Calculated properties

DFT (PBEsol) run on KMg₂InSe₂S₂ (Fmm2) finished: static permittivity = 8